Compound, System, Method, Remark, Activation energy (E_a) relative to the adsorbed reactant state [eV], Transition-state energy relative to the gas-phase reactant [eV], "Transition-state energy relative to that on the clean surface, both referenced to the gas phase [eV]"
reaction NiCp(NO)* → Ni(Cp)* + NO* on Ni/Si-terminated NiSi(111) precovered with 5.2 Cl per nm², supercell area of 1.16 nm², r2SCAN+rVV10//rev-vdW-DF2, "the same calculation in rev-vdW-DF2 missed its lab check on clean surfaces' barriers; the layer rearranges into a higher form than its reference, and a lower one may exist; the search may have missed a lower arrangement of the layer", 0.53, -1.70, 1.20